{"formula": "2H-chromium disulfide", "case": "Bi_Cr, 1 out of 8", "xc": "PBEsol+DMFT", "maximum long-time d-shell magnetic moment in the paramagnetic phase [μB]": 0.907, "maximum equal-time d-shell moment [μB]": 2.177}
{"formula": "CrCo3", "sg": "I4/mmm", "xc": "r²SCAN", "remark": "doubtful; without LO-TO splitting", "highest optical phonon frequency at Γ [1/cm]": 305}
{"formula": "Ba2La2CoTe2O12", "sg": "R-3", "xc": "PBEsol+DMFT", "maximum long-time d-shell magnetic moment in the paramagnetic phase [μB]": 2.857, "maximum equal-time d-shell moment [μB]": 2.886}
{"formula": "tetragonal HfTi2C3", "sg": "I4/mmm", "case": "v_C^{0} (next to 4 Hf and 2 Ti), supercell size: 30 atoms, reference: pure elements", "xc": "GGA-PBEsol", "E_form [eV]": 0.83}
{"formula": "(010)-oriented orthorhombic Y2Rh2In surface", "sg": "Immm", "case": "d_slab = 11.6 Å", "xc": "r²SCAN", "surface energy γ [J/m²]": 1.48}
{"formula": "(001)-oriented orthorhombic LaZrCu surface", "sg": "Cmcm", "case": "d_slab = 9.9 Å", "xc": "SOGGA", "calculated energy gap [eV]": 0.00}
{"formula": "hexagonal KBaSb", "sg": "P6_3/mmc", "xc": "HSE", "conduction-band effective mass [mₑ]": 0.30}
{"formula": "orthorhombic zinc tin phosphide", "sg": "Fdd2", "xc": "HSE", "volume per atom [Å³ per atom]": 22.8}
{"formula": "Y6GaAs2", "case": "(10-10) thin film, approximately 14 Å thick, indexed in the unit cell of the ordered structure", "xc": "HSE12s", "work function [eV]": 2.91}
{"formula": "TaNb8", "case": "(100) thin film, t ≈ 10 Å, outermost Nb atoms replaced with Cr", "xc": "HSE", "remark": "doubtful", "D(E) averaged from about 0.2 eV below to about 0.2 eV above EF [states/eV per atom]": 0.711}
{"formula": "trigonal CV2", "sg": "P-3m1", "case": "Re_V, 1 out of 18", "xc": "BEEF-vdW", "D(E) averaged from about 0.4 eV below to about 0.4 eV above EF [states/eV per atom]": 0.596}
{"formula": "monoclinic Au5Zn2Al2", "sg": "C2/m", "xc": "r²SCAN+SOC", "remark": "doubtful: it includes the strain energy of another functional's geometry", "formation energy from the elements [eV atom⁻¹]": -0.27}
{"formula": "rhombohedral Li4CaSb2", "sg": "R-3m", "xc": "PET-MAD-S 1.6 (machine-learned potential)", "formation energy from the elements [eV atom⁻¹]": -0.89}
{"formula": "tetragonal BaIn2Sb", "sg": "P4mm", "case": "v_Sb^{0}, supercell size: 32 atoms, reference: pure elements", "xc": "LDA", "remark": "doubtful: it includes the strain energy of another functional's geometry", "E_form [eV]": 2.03}
{"formula": "trigonal RaSb2O6", "sg": "P-31m", "xc": "rMS-RPBEl", "remark": "doubtful", "directionally averaged hole effective mass (harmonic mean) [mₑ]": 1.841}
{"formula": "(10-10)-oriented hexagonal Sc3RuRh2Ga3 surface", "sg": "P-62m", "case": "d_slab = 12.6 Å", "xc": "r²SCAN", "surface energy γ [J/m²]": 1.74}
{"formula": "(110)-oriented orthorhombic Ti3GeC surface", "sg": "Cmcm", "case": "d_slab = 6.0 Å", "xc": "HSE", "work function [eV]": 3.51}
{"formula": "(11-20)-oriented rhombohedral TaCoNiSi3 surface", "sg": "R3m", "case": "d_slab = 9.6 Å", "xc": "GGA-PBEsol", "surface energy γ [J/m²]": 2.17}
{"formula": "LaPt6Ga4", "sg": "P-6m2", "xc": "r²SCAN+SOC", "D(E) averaged from about 0.4 eV below to about 0.4 eV above EF [states/eV per atom]": 0.395}
{"formula": "tetragonal NbMnPd14", "sg": "P4/mmm", "case": "v_Pd^{0} (site 3 of 5), 32 atoms per supercell", "xc": "r²SCAN", "D(E) averaged from about 0.4 eV below to about 0.4 eV above EF [states/eV per atom]": 0.938, "DOS spin polarization near EF [%]": -7.17, "total magnetic moment per cell [μB]": 10.05, "maximum spin magnetic moment on a single atom [μB]": 4.280}
{"formula": "tetragonal RhIn2", "sg": "P4/mmm", "case": "Co_Rh, 1 out of 8", "xc": "MACE-MPA-0 (machine-learned potential)", "substitution energy [eV]": 1.14}
{"formula": "YHfSb", "case": "(100) film, about 8 Å thick (on the ordered crystal's own axes)", "xc": "HSE", "work function [eV]": 3.78}
{"formula": "(110)-oriented tetragonal In2AsBi surface", "sg": "I-42d", "case": "d_slab = 9.2 Å", "xc": "SevenNet-l3i5 (machine-learned potential)", "surface energy γ [J/m²]": 0.27}
{"formula": "Fe14CoPt", "sg": "Pm-3m", "case": "neutral Pt-on-Fe antisite (site 3 of 3), 32-atom cell", "xc": "r²SCAN+rVV10", "D(E) averaged from about 0.4 eV below to about 0.4 eV above EF [states/eV per atom]": 0.486, "DOS spin polarization near EF [%]": -45.34, "total magnetic moment per cell [μB]": 78.56, "maximum spin magnetic moment on a single atom [μB]": 2.944}